Computed values

Crystal & Symmetry & Case & Method & Result \\
\hline
SrZn2 & Imma & (011) surface, ending in Zn over Zn and Sr & DFT-r2SCAN & outer atoms move out from slab middle (Zn) -0.26 Å \\
Sm2BiO2 & I4/mmm & (103) surface, ending in O over Sm2Bi & DFT-r2SCAN & outer atoms move out from slab middle (O) 0.01 Å \\
(10$\bar{1}$)-oriented C$_7$H$_{14}$AgF$_3$O$_3$S$_4$Si surface & P2$_1$ & outermost layer F, subsurface 2 H (out of H$_4$F), a half layer of H$_2$C$_4$O$_2$, O, H$_2$F (out of H$_4$F), SF, S, C and 2 H & r2SCAN+rVV10 & outer atoms move out from slab middle (F) 0.09 Å \\
(110)-oriented C$_8$H$_{10}$BaN$_2$O$_7$ surface & C2/c & outermost layer H, subsurface BaHO & r2SCAN+rVV10 & outer atoms move out from slab middle (H) -0.03 Å \\
(11$\bar{2}$)-oriented CaSi(PO$_4$)$_2$ surface & C2/m & outermost layer O, subsurface O & DFT-r2SCAN & outer atoms move out from slab middle (O) -0.18 Å \\
Ca3Ir2C & C2/c & (111) surface, ending in Ca over Ca and Ca & DFT-r2SCAN & outer atoms move out from slab middle (Ca) -0.17 Å \\
(110)-oriented Mg$_2$Ir$_5$AlB$_2$ surface & P4/mbm & outermost layer a half layer of Al, subsurface MgIr$_2$ & DFT-r2SCAN & outer atoms move out from slab middle (Al) -0.22 Å \\
columbite-type MgV2O6 & Pbcn & (100) surface, ending in O over V & DFT-r2SCAN & outer atoms move out from slab middle (O) -0.09 Å \\
(001)-oriented ZrPtSi surface & Pnma & outermost layer Zr, subsurface Si & DFT-r2SCAN & outer atoms move out from slab middle (Zr) -0.12 Å \\
(001)-oriented hemisodium phosphate surface & P2$_1$/c & outermost layer H (out of HO$_2$), subsurface O (out of PO), H, O, P (out of PO), 2 O (out of HO$_2$) and HO$_2$ & DFT-r2SCAN & outer atoms move out from slab middle (H) 0.06 Å \\
(10$\bar{2}$)-oriented sodium disilicate surface & P2$_1$/c & outermost layer O, subsurface O and Si & DFT-r2SCAN & outer atoms move out from slab middle (O) -0.10 Å \\
(10$\bar{1}$1)-oriented Ba$_2$NCl surface & R$\bar{3}$m & outermost layer a half layer of Cl, subsurface Ba & r2SCAN+rVV10 & outer atoms move out from slab middle (Cl) -0.03 Å \\